First-principles data

- In4N3Sb (R3m, #160): r2SCAN lowest optical phonon at the zone centre (negative if imaginary) 25.63 cm⁻¹
- Al2Te3 (Cc, #9), at 1.5 GPa: PBEsol lowest optical phonon at the zone centre (negative if imaginary) 40.74 cm⁻¹, mean electronic relative permittivity 9.274, long-wavelength refractive index (mean over directions) 3.045
- As3BN4 (P-43m, #215), on the lattice of In3BN4: PBEsol lowest optical phonon at the zone centre (negative if imaginary) -209.9 cm⁻¹
- MgNi2Ga (P4/mmm): PET-OMat-S (machine-learned potential) lowest optical phonon at the zone centre (negative if imaginary) 148.2 cm⁻¹
- GaBrI2 (C2/m, #12), at 1.5 GPa: LDA lowest optical phonon at the zone centre (negative if imaginary) 25.93 cm⁻¹
- Li3Al (Fm-3m, #225): r2SCAN lowest optical phonon at the zone centre (negative if imaginary) 245.9 cm⁻¹
- SrRuTeO6 (P312), at 5 GPa: PBEsol lowest optical phonon at the zone centre (negative if imaginary) 134.7 cm⁻¹
- Au3Ga2 (P-3m1, #164): HSE06 lowest optical phonon at the zone centre (negative if imaginary) 47.16 cm⁻¹
- ordered CaSe0.25Te0.75 (Cmmm, #65), -3% uniaxial strain along [010]: PBEsol lowest optical phonon at the zone centre (negative if imaginary) 56.54 cm⁻¹
- ordered Ga0.25Al0.75Sb0.25As0.75 (R3m, #160): PBEsol lowest optical phonon at the zone centre (negative if imaginary) 43.11 cm⁻¹
- CrSi2 (I4/mmm): optB88-vdW lowest optical phonon at the zone centre (negative if imaginary) 290.2 cm⁻¹
- K3H2F (Immm): SevenNet-l3i5 (machine-learned potential) lowest optical phonon at the zone centre (negative if imaginary) 96.09 cm⁻¹
- HfTiPtSe6 (P3m1, #156): r2SCAN+D3(BJ) lowest optical phonon at the zone centre (negative if imaginary) 20.05 cm⁻¹
- ScAg2Ga2 (I4/mmm, #139): PET-MAD-S 1.6 (machine-learned potential) lowest optical phonon at the zone centre (negative if imaginary) 81.58 cm⁻¹
- Cu2InGaSe4 (I-4), +2% uniaxial strain along [110]: GAM lowest optical phonon at the zone centre (negative if imaginary) 56.34 cm⁻¹
- PtTe2 (P-3m1), -0.8% biaxial strain in the (0001) plane: rev-vdW-DF2 lowest optical phonon at the zone centre (negative if imaginary) 109.0 cm⁻¹
- ZrAuAg4 (P6/mmm, #191): PBEsol lowest optical phonon at the zone centre (negative if imaginary) -37.88 cm⁻¹
- Ca4N2HI (R-3m): r2SCAN lowest optical phonon at the zone centre (negative if imaginary) 64.25 cm⁻¹, mean electronic relative permittivity 5.061, long-wavelength refractive index (mean over directions) 2.250, birefringence (extraordinary less ordinary index) -0.013
- Fe2Co3Ni (P4mm, #99): SevenNet-0 (machine-learned potential) lowest optical phonon at the zone centre (negative if imaginary) 91.82 cm⁻¹
- La2Rh2Ag (P2/m, #10), +2.4% biaxial strain in the (001) plane, other dimensions held: r2SCAN lowest optical phonon at the zone centre (negative if imaginary) 38.52 cm⁻¹
- Mo2TaVC4 (R-3m, #166): MACE-MPA-0 (machine-learned potential) lowest optical phonon at the zone centre (negative if imaginary) -53.15 cm⁻¹
- ordered CuGa0.5Al0.5S2 (I-42m, #121): PBEsol lowest optical phonon at the zone centre (negative if imaginary) 88.93 cm⁻¹, mean lattice thermal conductivity at 300 K 10.65 W/(m K), mean lattice thermal conductivity at 300 K with a single isotope of each element 10.76 W/(m K)
- Ba2CuO2F (R-3m, #166): r2SCAN lowest optical phonon at the zone centre (negative if imaginary) 49.00 cm⁻¹, mean electronic relative permittivity 3.493, long-wavelength refractive index (mean over directions) 1.869, birefringence (extraordinary less ordinary index) -0.136
- AlBiSe (P2_1/m, #11), +2.4% uniaxial strain along [010]: LDA lowest optical phonon at the zone centre (negative if imaginary) 49.13 cm⁻¹
- InAl2NP2 (I-4m2, #119), +1.5% shear strain between [100] and [001]: r2SCAN lowest optical phonon at the zone centre (negative if imaginary) 87.66 cm⁻¹, mean lattice thermal conductivity at 300 K 16.48 W/(m K), lattice thermal conductivity across the c axis at 300 K 20.42 W/(m K), mean lattice thermal conductivity at 300 K with a single isotope of each element 16.51 W/(m K)
- ScZr3 (P-6m2, #187): PBEsol lowest optical phonon at the zone centre (negative if imaginary) 60.69 cm⁻¹, resistivity from phonons at 300 K (in the basal plane) 60.19 μΩ cm, resistivity from phonons at 300 K (along c) 97.84 μΩ cm, electron-phonon coupling constant λ 0.480, electrons' mean free path at 300 K 3.323 nm
- NaInRuH6 (P312, #149): MACE-MPA-0 (machine-learned potential) lowest optical phonon at the zone centre (negative if imaginary) 97.44 cm⁻¹
- Al2Si2S3O3 (P1, #1): r2SCAN lowest optical phonon at the zone centre (negative if imaginary) 179.8 cm⁻¹, mean electronic relative permittivity 4.881, long-wavelength refractive index (mean over directions) 2.209
- ZrPt2 (Immm, #71), on the lattice of NbPt2: r2SCAN lowest optical phonon at the zone centre (negative if imaginary) 101.7 cm⁻¹
- Au2SnSTe2 (P3m1): HISS lowest optical phonon at the zone centre (negative if imaginary) -127.4 cm⁻¹
- 2H-ScCuO2 (P6_3/mmc, #194), -2% uniaxial strain along [1-100]: r2SCAN lowest optical phonon at the zone centre (negative if imaginary) 52.45 cm⁻¹, mean electronic relative permittivity 5.533, long-wavelength refractive index (mean over directions) 2.352
- TlMnF6 (R-3, #148), on the lattice of TlCoF6: PET-OMat-S (machine-learned potential) lowest optical phonon at the zone centre (negative if imaginary) -573.1 cm⁻¹